Calculated properties

C at the coincidence interface of Ir(111) with N-terminated WC-type TaN(0001), one solute atom per 1.02 nm², matched at 16:13 surface cells, rotated by 13.9°, TaN strained by 2.7% and 2.7% by RPBE (remark: not checked against measurements; an idealized interface, with no sites tried inside the TaN) => solute trapping energy at the most stable trap site relative to an interstitial site in bulk Ir, negative if trapped -1.77 eV